When a Zn interstitial in zinc blende Si<sub>0.5</sub>Ge<sub>0.5</sub> (an ordered alloy, charge +1, spin 1/2, about Td symmetry, nucleus: Ge with 4 Si at 2.40 Å, 4.81 Å from the atom with the most spin, mean of 4 alike) is calculated with DD-PBE0 on HSE06 geometries, the net spin on the atom (in its Voronoi cell) is 0.001 electrons.
When the band of the C-C stretch of CH3 bonded to C (mixed with the rock of CH3 bonded to C; one mode per cell) at the reacting site before the step O-Ru(EtCp)* + N2H4 → O-Ru(NHNH2)* + EtCpH (earlier: Ru(EtCp)(dmpd) binds at O-H and loses dmpd as Hdmpd; dmpd = 2,4-dimethylpentadienyl) on α-cristobalite SiO<sub>2</sub>(101) with a single-silanol density of 4.9 nm⁻² (1.6 nm² cell) is calculated with rev-vdW-DF2 (remark: such values missed their lab check in r2SCAN+rVV10), the harmonic wavenumber is 965 cm-1.
When a near-interfacial C_i defect in the SiO<sub>2</sub>-on-4H-SiC(11-20) structure (4.6 Å into the amorphous SiO2 from interface 2, bonded to 1 O + 1 Si at charge +2, bonded to 1 O + 2 Si at charge -2) is calculated with TASK (remark: one site in one model; a metastable level in HSE06; includes a wider rearrangement of the stack; its rebonding leaves an atom further out short of a bond; not converged with the cell's size; the same calculation in HSE06 missed its lab check), the transition level above valence band of 4H-SiC (+2/+1) is 1.14 eV.
We ran r²SCAN on an O atom (bonded to 2 In and 2 Zn; to 3 In and 1 Zn without the defect; 2.58 Å from the defect) at an O vacancy holding two H (charge 0; as two H on metals; the missing O was bonded to 4 In; nearest metals In at 2.1 Å, In at 2.2 Å, In at 2.5 Å, In at 2.5 Å and Ga at 3.6 Å) in amorphous 3:1:2 indium-gallium-zinc oxide (remark: such values missed their lab check; a learned potential made the glass) and found that its quadrupole coupling C_Q of ¹⁷O is -3.06 MHz and its field-gradient asymmetry η is 0.36.
When gaseous WO2(OMe)2 (name: dimethoxodioxotungsten) is calculated with G0W0@ωB97X-D3(BJ)//ωB97X-D3(BJ) (remark: not checked against measurements), the binding energy of occupied level 13 (counted from the highest, with levels of like energy grouped) is 28.0 eV and the binding energy of occupied level 14 (counted from the highest, with levels of like energy grouped) is 31.4 eV.
When Zn-site Ir in wurtzite zinc oxide (charge +2, spin 1/2, about Cs symmetry, nucleus: O with 1 Ir at 1.92 Å and 3 Zn at 2.03 to 2.11 Å, 1.92 Å from the atom with the most spin) is calculated with HSE (remark: sensitive to the k-mesh), the net p spin on the atom (in its PAW sphere) is 0.064 electrons.
We ran r2SCAN+rVV10 on beryllium- and titanium-codoped wurtzite AlN, with 25% and 25% of cation sites occupied, respectively (stress-free, one quasi-random Al24Be12Ti12N48 cell, uniform polarization reversal through the layered hexagonal structure) and found that its mean travel of the anions relative to the cations is 1.026 Å and its effective charge of an anion over its travel is -2.96 e.
We ran r2SCAN+rVV10//rev-vdW-DF2 on the elementary step CH<sub>3</sub>CH<sub>2</sub>I* → C<sub>2</sub>H<sub>5</sub>* + I* on CH<sub>2</sub>CHCH<sub>2</sub>-covered Rh(111) with 3.0 preadsorbed CH<sub>2</sub>CHCH<sub>2</sub> per nm² (1.01 nm² cell) (remark: the same calculation in rev-vdW-DF2 missed its lab check on clean surfaces' barriers; any barrier to entering the layer is left out; the slab's lower magnetic state isn't used) and found that its energy of the transition state relative to the gas-phase reactant is -0.76 eV.
When gaseous In(tBu)3 (name: tris(tert-butyl)indium) is calculated with G0W0@ωB97X-D3(BJ)//ωB97X-D3(BJ) (remark: not checked against measurements), the binding energy of occupied level 8 (counted from the highest, with levels of like energy grouped) is 14.8 eV, the binding energy of occupied level 9 (counted from the highest, with levels of like energy grouped) is 15.2 eV, the binding energy of occupied level 10 (counted from the highest, with levels of like energy grouped) is 15.9 eV, the binding energy of occupied level 11 (counted from the highest, with levels of like energy grouped) is 17.6 eV, the binding energy of occupied level 12 (counted from the highest, with levels of like energy grouped) is 22.0 eV and the binding energy of occupied level 13 (counted from the highest, with levels of like energy grouped) is 22.0 eV.
We ran DD-RSH-CAM on In-site Rh in indium antimonide-I (remark: a charge may not be stable; this method missed its lab check) and found that its highest stable charge is 0.00 e and its lowest stable charge is -1 e.
We ran HSE06 on r2SCAN geometries on an O atom (bonded to 3 Ga; 3.36 Å from the defect) at an O vacancy holding one H (charge -1; as H on metal; the missing O was bonded to 2 In and 2 Ga; nearest metals In at 1.6 Å, In at 2.1 Å, Ga at 2.2 Å, Ga at 2.3 Å and Zn at 3.4 Å) in amorphous In-Ga-Zn oxide (In:Ga:Zn = 2:3:1) (remark: such values missed their lab check; a learned potential made the glass; metals trap two of the electrons, and in HSE06 such forms are almost never as stable as charge +1) and found that its quadrupole coupling C_Q of ¹⁷O is 4.00 MHz.
We ran r²SCAN on He trapped at a vacancy of Co in CoSi2 [Fm-3m] (He next to 8 Si and 5 Co) and found that its shortest He-Si distance is 2.35 Å, its shortest He-Co distance is 2.64 Å, its distance of He from the nearest ideal Si site (an occupied one) is 2.29 Å and its distance of He from the nearest vacated Co site is 2.6 Å.
When Mg-site Li paired with a H interstitial in B1 magnesium oxide (charge 0, atom: Mg with 1 H at 1.99 Å and 6 O at 1.99 to 2.24 Å, 2.0 Å from the defect) is calculated with r2SCAN ΔSCF (remark: such values missed their lab check, which had only other elements; the frozen core may make Mg's shifts 10 to 20% too large), the core-level Mg 2p binding-energy shift (relative to the perfect crystal) is 0.25 eV, the initial-state part of the Mg 2p shift (relative to the perfect crystal) is 0.28 eV and the final-state (screening) part of the Mg 2p shift (relative to the perfect crystal) is -0.03 eV.
When adsorbed Si<sub>2</sub>Cl<sub>6</sub> on the silicon-terminated (110) surface of Mo<sub>3</sub>Si already bearing 3.0 N(CH<sub>3</sub>)<sub>2</sub> per square nanometer (1.35 nm² cell) is calculated with RPBE//rev-vdW-DF2 (remark: the same calculation in rev-vdW-DF2 missed its lab check on clean surfaces; it binds differently on the clean surface), the change in adsorption energy from the clean surface (positive if weaker) is -0.64 eV.
We ran r2SCAN with HSE06 band edges on Pt on Ba's site in rhombohedral BaTiO3 [R3m] (remark: a charge may not be stable) and found that its zero phonon line (electron capture at charge +1) is 2.21 eV, its relaxation energy (electron capture at charge +1) is 0.95 eV, its mean phonon energy (electron capture at charge +1) is 64 meV, its lower bound on the Huang Rhys factor (electron capture at charge +1) is 14.8, its classical barrier to nonradiative capture (electron capture at charge +1) is 0.42 eV and its emission width at 300 K (electron capture at charge +1) is 0.63 eV.
We ran optB88-vdW//rev-vdW-DF2 on the reaction CHC* → CH* + C* on Ru/Si-terminated CsCl-type RuSi(110) precovered with 14.4 Si per nm² (0.97 nm² cell) (remark: the same calculation in rev-vdW-DF2 missed its lab check on clean surfaces' barriers; an adsorbed state may be short-lived; the surface itself rearranges) and found that its activation barrier from the adsorbed reactant is 1.80 eV.
When (CH3)2NNH2* on Ir(111) at an acac precoverage of 3.1 nm⁻² (1.61 nm² cell, acac: acetylacetonate) is calculated with r2SCAN+rVV10//rev-vdW-DF2 (remark: the same calculation in rev-vdW-DF2 missed its lab check on clean surfaces; the layer has a lower arrangement that the search missed; the search may have missed a lower arrangement of the layer), the adsorption energy (negative if bound) is -0.52 eV.
When an O atom (bonded to 3 In; 3.53 Å from the defect) at an O vacancy holding one H (charge -1; as H on metal; the missing O was bonded to 3 Ga; nearest metals Ga at 1.6 Å, In at 2.2 Å, Ga at 2.3 Å, Ga at 2.9 Å and Ga at 3.4 Å) in amorphous indium-gallium oxide (1:2 In:Ga) is calculated with r²SCAN (remark: such values missed their lab check; a learned potential made the glass; metals trap two of the electrons, and in HSE06 such forms are almost never as stable as charge +1; the sign means little, as η is near 1), the quadrupole coupling C_Q of ¹⁷O is 5.34 MHz and the field-gradient asymmetry η is 0.93.
We ran HSE on Hf-site Mg paired with Hf-site Ti in ordered Hf<sub>0.5</sub>Zr<sub>0.5</sub>O<sub>2</sub> [Pc, #7] (polar orthorhombic phase, Hf and Zr in alternate (001) planes, charge -1, spin 1/2, about C1 symmetry, nucleus: Mg with 6 O at 2.08 to 2.34 Å, part of the defect, 2.1 Å from the atom with the most spin) (remark: this charge is never the stable one; the isotropic part lacks core polarization) and found that its principal ²⁵Mg hyperfine value (smallest in size) is 2.35 MHz, its principal ²⁵Mg hyperfine value (middle in size) is 3.09 MHz and its principal ²⁵Mg hyperfine value (largest in size) is 3.12 MHz.
We ran harmonic transition-state theory on optB88-vdW//rev-vdW-DF2 on the decomposition of surface-bound CH<sub>3</sub>CH<sub>2</sub>OH to surface-bound CH<sub>3</sub>CHOH and H on Mo(110) with 5.3 coadsorbed I atoms per nm² (1.12 nm² cell) (remark: the same calculation in rev-vdW-DF2 missed its lab check on clean surfaces' barriers; the barrier may be too high, as the path starts above the reactants' lowest state) and found that its log10 of the reaction probability per collision from the gas (300 °C, if the layer doesn't block it) is -6.8.
When the reaction AlH(CH<sub>3</sub>)<sub>2</sub>* → AlH(CH<sub>3</sub>)* + CH<sub>3</sub>* on Al/Ni-terminated NiAl(110) precovered with 7.5 Cl per nm² (0.94 nm² cell) is calculated with r2SCAN+rVV10//rev-vdW-DF2 (remark: the same calculation in rev-vdW-DF2 missed its lab check on clean surfaces' barriers), the reverse activation barrier from the separately adsorbed products is 0.83 eV, the energy of the transition state relative to the gas-phase reactant is -1.61 eV and the energy of the transition state less that on the clean surface, both relative to the gas is 0.17 eV.
When the etch step *OH + *OH → *O + H2O(g) (H2O forming from OH and a neighbouring OH; once the site has reacted with 2 HCl) on clean (-111)-oriented slab of monoclinic ZrO<sub>2</sub> (1.33 nm² cell) is calculated with transition-state theory on rev-vdW-DF2//r2SCAN+rVV10 (remark: not checked against measurements; the initial surface may have a lower form; the products lie above the transition state), the log10 of the rate constant of crossing the barrier in s⁻¹ (25 °C) is -9.7, the log10 of the rate constant of crossing the barrier in s⁻¹ (250 °C) is 0.2 and the log10 of the rate constant of crossing the barrier in s⁻¹ (600 °C) is 5.4.
When an In atom (bonded to 6 O; 3.47 Å from the defect) at interstitial H (charge -1; as H on metal; nearest metals Zn at 1.6 Å, In at 1.9 Å, In at 3.0 Å, In at 3.4 Å and In at 3.5 Å) in amorphous 3:1:1 indium-gallium-zinc oxide is calculated with r²SCAN (remark: such values missed their lab check, which had only other elements; a learned potential made the glass; usually not the lowest form at this charge), the quadrupole coupling C_Q of ¹¹⁵In is -140 MHz and the field-gradient asymmetry η is 0.48.
When an O atom (neighbours In at 2.07 Å (which has 5 O), In at 2.07 Å (6 O), In at 2.26 Å (6 O), In at 2.48 Å (6 O); 2.74 Å from the defect) at an O vacancy (charge +2; the missing O was bonded to 1 In and 2 Zn; nearest metals In at 2.2 Å, Zn at 2.3 Å, Zn at 2.5 Å, In at 3.2 Å and In at 3.7 Å) in amorphous indium-zinc oxide (5:1 In:Zn) is calculated with HSE06 on r2SCAN geometries (remark: such values missed their lab check; a learned potential made the glass), the quadrupole coupling C_Q of ¹⁷O is 3.54 MHz and the field-gradient asymmetry η is 0.63.
We ran RPBE at r2SCAN's lattice on a H interstitial in zinc blende gallium phosphide (charge +1, C3v symmetry, local vibrational mode: the 2nd highest of 4, 2-fold degenerate) and found that its harmonic wavenumber (64-site cell, one k-point) is 432 cm-1.
We ran DLPNO-CCSD(T)/CBS//B3LYP-D4 plus ωB97M-V/SMD solvation with no outer waters and a literature proton hydration energy on H⁺ release from aqueous [Pb(HSO<sub>4</sub>)(H<sub>2</sub>O)<sub>5</sub>]⁺ yielding dissolved [Pb(SO<sub>4</sub>)(H<sub>2</sub>O)<sub>3</sub>] plus 2 H<sub>2</sub>O (ligand, in any protonation state: sulfate) (remark: the same calculation in ωB97M-V/SMD missed its lab check; the method's mean absolute error on like measurements is 4.4 log units) and found that its pKa at 25 °C is -3.8.
When a gain peak (mostly the twist of CH2 bonded to two C; the lower in wavenumber of 2 such) in the infrared difference spectrum (after less before, reacting groups only, field normal to the surface, 20 cm-1 line width) of the step Ru(chd)(CO)3 → Ru(chd)(CO)2* + CO (chd = 1,3-cyclohexadiene) on hydroxylated α-Al<sub>2</sub>O<sub>3</sub>(0001) surface with 15.3 bridging OH groups per nm² (1.4 nm² cell) is calculated with r2SCAN+rVV10 (remark: not checked against measurements; the product may have lower forms), the infrared intensity gained (per cell, as that of one line of the same height) is 3.1 km/mol.
We ran a collision-limit estimate on ωB97M(2)//PBE0-D3(BJ) on the gas-phase reaction Pt(C5Me5)Me3 → Pt(C5Me5)Me2 + Me (remark: not checked against measurements) and found that its log10 of an upper bound on the high-pressure rate constant in s⁻¹ (300 °C) is -1.7 and its log10 of an upper bound on the high-pressure rate constant in s⁻¹ (400 °C) is 1.4.
We ran G0W0@ωB97X-D3(BJ)//ωB97X-D3(BJ) on gaseous BBr3(thf) (name: tribromo(tetrahydrofuran)boron) and found that its binding energy of occupied level 13 (counted from the highest, with levels of like energy grouped) is 16.0 eV, its binding energy of occupied level 14 (counted from the highest, with levels of like energy grouped) is 16.4 eV, its binding energy of occupied level 15 (counted from the highest, with levels of like energy grouped) is 16.8 eV, its binding energy of occupied level 16 (counted from the highest, with levels of like energy grouped) is 18.6 eV and its binding energy of occupied level 17 (counted from the highest, with levels of like energy grouped) is 19.4 eV.
We ran r2SCAN+rVV10 on a shorted capacitor of wurtzite AlN (0001) between Pt(111) electrodes (8 cation planes thick, fcc Pt strained to fit the film, abrupt single-domain model, with 1 N added for each outermost cation at its top interface, polarized away from the top interface) (remark: not checked against measurements; an electrode reconstructed) and found that its out-of-plane electric field in the film (negative if it opposes the polarization) is -2.9 MV/cm.
We ran HSE06 on r2SCAN geometries on an O atom (bonded to 4 In; to 3 In without the defect; 3.02 Å from the defect) at an O vacancy with one H 3.2 Å away (charge -1; as H on metal; the missing O was bonded to 3 In and 1 Ga; the metals nearest to the vacant site are Ga at 1.7 Å, In at 1.8 Å, In at 2.5 Å, Ga at 3.6 Å and Ga at 3.7 Å) in amorphous indium-gallium oxide (1:1 In:Ga) (remark: such values missed their lab check; a learned potential made the glass; metals trap two of the electrons, and in HSE06 such forms are almost never as stable as charge +1) and found that its quadrupole coupling C_Q of ¹⁷O is -3.46 MHz.
When an AbC BcA-stacked parallel MgCl<sub>2</sub>-on-PtS<sub>2</sub> heterobilayer (sites lettered from the bottom, anions in capitals, strained to a common lattice) is calculated with optB86b-vdW (remark: not checked against measurements), the calculated band gap is 1.7 eV.